compound, symmetry, method, remark, net magnetic moment μ [μB per atom]
YCu3Ru4O12, "Im-3, no. 204", r2SCAN+U, the magnetic order is undecided, 0.40
FeMoO4, Pnc2, r2SCAN+U, -, 0.00
BiZn2RhO5, P21/m, r2SCAN+rVV10, -, 0.00
Mn2CrO6, "P4_2/mnm, no. 136", r2SCAN, -, 0.00
NiPd5, C2/m, r2SCAN, -, 0.43
Mg3B2N4, "P2/c, no. 13", r2SCAN, -, 0.00
AuGaZrO4, "P1, no. 1", r2SCAN, -, 0.00
Sc2GaP, "Cmcm, no. 63", r2SCAN, -, 0.00
CrRuTe3, "P-6m2, no. 187", r2SCAN+rVV10, the magnetic order is undecided, 0.62
MgZrAs2Se6, P21/c, r2SCAN+rVV10, -, 0.00
CaMg3Nb5, "C2/m, no. 12", r2SCAN, -, 0.00
Y4AgGa3, "P-1, no. 2", r2SCAN, the magnetic order is undecided, 0.15
SrMn2PtTe6, "C2/m, no. 12", r2SCAN, -, 0.80
WBi3, "P2/m, no. 10", r2SCAN+rVV10, -, 0.00
Ti3AlP4, "P-3m1, no. 164", r2SCAN+rVV10, -, 0.00
CuPdTe3, "C2/m, no. 12", r2SCAN+rVV10, -, 0.00